Calculated properties

adsorbed CH3C on Ru(0001)
functional: rev-vdW-DF2
shortest adsorbate-to-substrate C–Ru bond distance: 2.02 Å
carbon–carbon bond length in the adsorbate: 1.50 Å
r(C–H) within the adsorbate: 1.10 Å